## Na2Cu3Ge4O12 (P-1, No. 2)
r2SCAN+U results
average partial charge on sodium by Bader partitioning: 0.88 e
average partial charge on copper by Bader partitioning: 1.25 e
average partial charge on germanium by Bader partitioning: 2.48 e
average partial charge on oxygen by Bader partitioning: -1.28 e

## Tl2BiW3O12 (R-3m, No. 166)
r2SCAN results
average partial charge on thallium by Bader partitioning: 0.86 e
average partial charge on bismuth by Bader partitioning: 2.29 e
average partial charge on tungsten by Bader partitioning: 3.18 e
average partial charge on oxygen by Bader partitioning: -1.13 e

## BaEr2NiO5 (Immm, No. 71)
r2SCAN+U results
average partial charge on barium by Bader partitioning: 1.55 e
average partial charge on erbium by Bader partitioning: 2.14 e
average partial charge on nickel by Bader partitioning: 1.25 e
average partial charge on oxygen by Bader partitioning: -1.42 e

## Sc3PtAl3Sn2 (P-62m, No. 189)
r2SCAN results
average partial charge on scandium by Bader partitioning: 1.49 e
average partial charge on platinum by Bader partitioning: -4.07 e
average partial charge on aluminum by Bader partitioning: 1.36 e
average partial charge on tin by Bader partitioning: -2.25 e

## NiPd6In5 (Immm)
r2SCAN results
average partial charge on nickel by Bader partitioning: 0.19 e
average partial charge on palladium by Bader partitioning: -0.57 e
average partial charge on indium by Bader partitioning: 0.65 e

## ScHf3Te8 (R-3m, No. 166)
r2SCAN+rVV10 results
average partial charge on scandium by Bader partitioning: 1.65 e
average partial charge on hafnium by Bader partitioning: 1.81 e
average partial charge on tellurium by Bader partitioning: -0.88 e

## C9H10ClCuNO3P (P-1, No. 2)
r2SCAN+rVV10 results
average partial charge on chlorine by Bader partitioning: -0.67 e

## K2Ac2NpS6 (C2/m, No. 12)
r2SCAN+rVV10 results
average partial charge on potassium by Bader partitioning: 0.82 e
average partial charge on actinium by Bader partitioning: 2.06 e
average partial charge on neptunium by Bader partitioning: 2.07 e
average partial charge on sulfur by Bader partitioning: -1.31 e